Within r²SCAN, PtNiGe₂Si₂ (R3̄m) is found to have a volume of 15.7 Å3/atom. Within rVV10, GeGaSbSe (P3m1) is found to have an elastic stiffness coefficient c44 of 16.41 GPa and a Poisson's ratio (Hill) of 0.261. Within PBEsol, Cu2MgSiS4 (Pc) is found to have a lowest optical phonon frequency at Γ (imaginary shown as negative) of 67.23 cm^-1. ordered Hf₀.₅Ti₀.₅B₂ (P6/mmm) (1/1 SL) was studied in HSEsol+SOC, where its volume equals 9.0 Å3/atom. K2HfNbO6 (Fm-3m) was studied in MACE-MPA-0 (machine-learned potential), where its polycrystalline longitudinal sound velocity equals 6.886 km s⁻¹, its v_t (polycrystal) equals 3.904 km s⁻¹ and its Θ_D (elastic) equals 537.0 K. Within HSE06, Ru₃RhSn₈ (P422) (biaxial ε_∥ = +2%, (100) plane) is found to have a lowest optical phonon frequency at Γ (imaginary shown as negative) of 25.74 cm^-1. Within HISS, Pb₄CoCuAg₂N₂ (I4/mmm) is found to have a volume of 20.4 Å3/atom. Within HSE06, MgScTiCSn (Pmmm) (uniaxial [010] strain of +2.25%, laterally clamped) is found to have a theoretical energy band gap of 0.00 eV.